{"formula": "water-solvated [CrO2(H3SiO4)(OH)] complex", "case": "tetrahedral, singlet, ligand bound by 1 O, protonated at O ×3; ligand, in any protonation state: silicate", "xc": "B3LYP-D4/C-PCM with no outer waters", "O-H bond length of the most positive H [Å]": 0.978, "zero-point energy [kJ/mol]": 177.0, "coordination number of Cr": 4}
{"formula": "aqueous-phase [CeF2(H2O)6]2+", "case": "spin singlet, dodecahedral coordination", "xc": "B3LYP-D4/C-PCM with no outer waters", "O-H bond length of the most positive H [Å]": 0.972, "zero-point energy [kJ/mol]": 385.8, "coordination number of Ce": 8}
{"formula": "aqueous-phase [NiCl2(H2O)4]+", "case": "octahedral, one unpaired electron", "xc": "B3LYP-D4/C-PCM with no outer waters", "remark": "spin-contaminated", "O-H bond length of the most positive H [Å]": 0.972, "zero-point energy [kJ/mol]": 265.2, "coordination number of Ni": 6}
{"formula": "aqueous-phase [Ru(S2O3)(H2O)5]+", "case": "octahedral, doublet, ligand bound by 1 S; ligand, in any protonation state: thiosulfate", "xc": "B3LYP-D4/C-PCM with no outer waters", "O-H bond length of the most positive H [Å]": 0.974, "zero-point energy [kJ/mol]": 378.8, "coordination number of Ru": 6}
{"formula": "aqueous C2H5O7P2³⁻", "case": "singlet, closed by a hydrogen bond from an acidic OH to another of its oxygens, protonated at alcohol O and phosphoryl O; ligand, in any protonation state: 1-hydroxyethane-1,1-diphosphonate", "xc": "B3LYP-D4/C-PCM with no outer waters", "O-H bond length of the most positive H [Å]": 0.977, "zero-point energy [kJ/mol]": 246.6}
{"formula": "aqueous-phase [Pd(OH)3(H2O)]−", "case": "square planar, S = 0", "xc": "B3LYP-D4/C-PCM with no outer waters", "O-H bond length of the most positive H [Å]": 0.972, "zero-point energy [kJ/mol]": 164.1, "coordination number of Pd": 4}
{"formula": "aqueous-phase [Ni(C6H15NO3)(H2O)2]2+", "case": "octahedral, triplet, ligand bound by 3 alcohol OH and 1 amine N, protonated at coordinated alcohol O ×3; ligand, in any protonation state: triethanolamine", "xc": "B3LYP-D4/C-PCM with no outer waters", "O-H bond length of the most positive H [Å]": 0.971, "zero-point energy [kJ/mol]": 724.6, "coordination number of Ni": 6}
{"formula": "aqueous [As(C2O4)(OH)]", "case": "trigonal pyramidal, singlet, ligand bound by 2 carboxyl O; ligand, in any protonation state: oxalate", "xc": "B3LYP-D4/C-PCM with no outer waters", "O-H bond length of the most positive H [Å]": 0.975, "zero-point energy [kJ/mol]": 105.2, "coordination number of As": 3}
{"formula": "aqueous-phase [Zr(C5H7O2)(OH)(H2O)4]2+", "case": "pentagonal bipyramidal, singlet, ligand bound by 2 carbonyl O; ligand, in any protonation state: acetylacetonate", "xc": "B3LYP-D4/C-PCM with no outer waters", "O-H bond length of the most positive H [Å]": 0.972, "zero-point energy [kJ/mol]": 582.1, "coordination number of Zr": 7}
{"formula": "aqueous [Si(C6H5O)(OH)3]", "case": "tetrahedral, singlet, ligand bound by 1 phenolic O; ligand, in any protonation state: phenolate", "xc": "B3LYP-D4/C-PCM with no outer waters", "O-H bond length of the most positive H [Å]": 0.969, "zero-point energy [kJ/mol]": 361.5, "coordination number of Si": 4}
{"formula": "aqueous-phase [CaCl(H2O)6]+", "case": "pentagonal dipyramidal, spin singlet", "xc": "B3LYP-D4/C-PCM with no outer waters", "O-H bond length of the most positive H [Å]": 0.970, "zero-point energy [kJ/mol]": 374.4, "coordination number of Ca": 7}
{"formula": "aqueous [MoOF(OH)4]²⁻", "case": "distorted octahedral, doublet", "xc": "B3LYP-D4/C-PCM with no outer waters", "O-H bond length of the most positive H [Å]": 0.970, "zero-point energy [kJ/mol]": 144.9, "coordination number of Mo": 6}
{"formula": "aqueous [TeO(C2H3O2)(OH)4]⁻", "case": "octahedral, singlet, ligand bound by 1 carboxyl O; ligand, in any protonation state: acetate", "xc": "B3LYP-D4/C-PCM with no outer waters", "O-H bond length of the most positive H [Å]": 0.974, "zero-point energy [kJ/mol]": 282.1, "coordination number of Te": 6}
{"formula": "aqueous-phase [Fe(NH2OH)(OH)(H2O)4]+", "case": "octahedral, quintet, ligand bound by 1 amine N, protonated at O on N; ligand, in any protonation state: hydroxylamine", "xc": "B3LYP-D4/C-PCM with no outer waters", "O-H bond length of the most positive H [Å]": 0.971, "zero-point energy [kJ/mol]": 397.2, "coordination number of Fe": 6}
{"formula": "aqueous [CeF5(H2O)2]⁻", "case": "pentagonal bipyramidal, singlet", "xc": "B3LYP-D4/C-PCM with no outer waters", "O-H bond length of the most positive H [Å]": 0.970, "zero-point energy [kJ/mol]": 140.6, "coordination number of Ce": 7}
{"formula": "aqueous-phase [Ni(C3H10N2)(H2O)4]2+", "case": "octahedral, triplet, ligand bound by 2 amine N; ligand, in any protonation state: 1,3-diaminopropane", "xc": "B3LYP-D4/C-PCM with no outer waters", "O-H bond length of the most positive H [Å]": 0.971, "zero-point energy [kJ/mol]": 639.4, "coordination number of Ni": 6}
{"formula": "aqueous [Sc(HO2)2(H2O)4]⁺", "case": "distorted dodecahedral, singlet, ligand bound by 2 O and 2 OH, protonated at coordinated O ×2; ligand, in any protonation state: peroxide", "xc": "B3LYP-D4/C-PCM with no outer waters", "O-H bond length of the most positive H [Å]": 0.971, "zero-point energy [kJ/mol]": 346.4, "coordination number of Sc": 8}
{"formula": "aqueous-phase [Ga(H2NSO3)(H2O)5]2+", "case": "octahedral, singlet, ligand bound by 1 sulfuryl O; ligand, in any protonation state: sulfamate", "xc": "B3LYP-D4/C-PCM with no outer waters", "O-H bond length of the most positive H [Å]": 0.974, "zero-point energy [kJ/mol]": 445.4, "coordination number of Ga": 6}
{"formula": "aqueous-phase [Cu(C2H3O2)(OH)]−", "case": "linear, singlet, ligand bound by 1 carboxyl O; ligand, in any protonation state: acetate", "xc": "B3LYP-D4/C-PCM with no outer waters", "O-H bond length of the most positive H [Å]": 0.969, "zero-point energy [kJ/mol]": 162.8, "coordination number of Cu": 2}
{"formula": "aqueous-phase [Cu(CH5N)(H2O)5]2+", "case": "octahedral, doublet, ligand bound by 1 amine N; ligand, in any protonation state: methylamine", "xc": "B3LYP-D4/C-PCM with no outer waters", "O-H bond length of the most positive H [Å]": 0.972, "zero-point energy [kJ/mol]": 497.7, "coordination number of Cu": 6}
{"formula": "water-solvated [Zn(H2P2O7)(H2O)4] complex", "case": "octahedral, singlet, ligand bound by 2 phosphoryl O, protonated at phosphoryl O ×2; ligand, in any protonation state: pyrophosphate", "xc": "B3LYP-D4/C-PCM with no outer waters", "O-H bond length of the most positive H [Å]": 0.974, "zero-point energy [kJ/mol]": 396.3, "coordination number of Zn": 6}
{"formula": "[Sn(C3H2O4)(OH)4]2− in water", "case": "octahedral, singlet, ligand bound by 2 carboxyl O; ligand, in any protonation state: malonate", "xc": "B3LYP-D4/C-PCM with no outer waters", "O-H bond length of the most positive H [Å]": 0.969, "zero-point energy [kJ/mol]": 275.4, "coordination number of Sn": 6}
{"formula": "aqueous-phase [Cu(C3H4N2)2(H2O)4]2+", "case": "octahedral, doublet, ligand bound by 2 ring N, protonated at ring N ×2; ligand, in any protonation state: imidazole", "xc": "B3LYP-D4/C-PCM with no outer waters", "O-H bond length of the most positive H [Å]": 0.972, "zero-point energy [kJ/mol]": 641.2, "coordination number of Cu": 6}
{"formula": "aqueous [MoO2Cl2(OH)]²⁻", "case": "trigonal bipyramidal, doublet", "xc": "B3LYP-D4/C-PCM with no outer waters", "O-H bond length of the most positive H [Å]": 0.971, "zero-point energy [kJ/mol]": 53.8, "coordination number of Mo": 5}
{"formula": "water-solvated C5H9NO4", "case": "singlet, protonated at amine N and carboxyl O; ligand, in any protonation state: L-glutamate", "xc": "B3LYP-D4/C-PCM with no outer waters", "O-H bond length of the most positive H [Å]": 0.977, "zero-point energy [kJ/mol]": 400.9}
{"formula": "[TiO(C3H2O4)(OH)2]2− in water", "case": "distorted square pyramidal, singlet, ligand bound by 2 carboxyl O; ligand, in any protonation state: malonate", "xc": "B3LYP-D4/C-PCM with no outer waters", "O-H bond length of the most positive H [Å]": 0.969, "zero-point energy [kJ/mol]": 215.7, "coordination number of Ti": 5}
{"formula": "aqueous-phase [MoO2(H2O)4]2+", "case": "distorted octahedral, S = 0", "xc": "B3LYP-D4/C-PCM with no outer waters", "O-H bond length of the most positive H [Å]": 0.976, "zero-point energy [kJ/mol]": 278.3, "coordination number of Mo": 6}
{"formula": "water-solvated [Hf(SO4)2(H2O)4] complex", "case": "dodecahedral, singlet, ligand bound by 4 sulfuryl O; ligand, in any protonation state: sulfate", "xc": "B3LYP-D4/C-PCM with no outer waters", "O-H bond length of the most positive H [Å]": 0.972, "zero-point energy [kJ/mol]": 353.0, "coordination number of Hf": 8}
{"formula": "water-solvated [Hf(H3SiO4)2(OH)2(H2O)2] complex", "case": "octahedral, singlet, ligand bound by 2 O, protonated at O ×6; ligand, in any protonation state: silicate", "xc": "B3LYP-D4/C-PCM with no outer waters", "O-H bond length of the most positive H [Å]": 0.971, "zero-point energy [kJ/mol]": 442.2, "coordination number of Hf": 6}
{"formula": "water-solvated [Zr(C4H3O6)(OH)(H2O)3] complex", "case": "pentagonal bipyramidal, singlet, ligand bound by 1 alcohol O and 2 carboxyl O, protonated at alcohol O; ligand, in any protonation state: L-tartrate", "xc": "B3LYP-D4/C-PCM with no outer waters", "O-H bond length of the most positive H [Å]": 0.972, "zero-point energy [kJ/mol]": 435.7, "coordination number of Zr": 7}
{"formula": "aqueous-phase [Ni(CH3S)(H2O)5]+", "case": "octahedral, triplet, ligand bound by 1 thiol S; ligand, in any protonation state: methanethiolate", "xc": "B3LYP-D4/C-PCM with no outer waters", "O-H bond length of the most positive H [Å]": 0.971, "zero-point energy [kJ/mol]": 423.8, "coordination number of Ni": 6}
{"formula": "water-solvated H2S2O3", "case": "singlet, protonated at S and sulfuryl O; ligand, in any protonation state: thiosulfate", "xc": "B3LYP-D4/C-PCM with no outer waters", "O-H bond length of the most positive H [Å]": 0.981, "zero-point energy [kJ/mol]": 87.7}